{"formula": "α-Al2O3", "case": "La substitutional on Al, charge +2, spin 1, about C1 symmetry, nucleus: Al with 5 O at 1.78 to 2.01 Å, 2.25 Å from the atom with the most spin, mean of 2 alike", "xc": "HSE06", "²⁷Al CQ [MHz]": -8.00, "quadrupolar asymmetry parameter ηQ": 0.80, "Voronoi spin population of the atom [electrons]": -0.006, "PAW-sphere s spin population of the atom [electrons]": -0.002, "atomic p spin population ρp (PAW sphere) [electrons]": -0.004, "atomic d spin population ρd (PAW sphere) [electrons]": -0.001}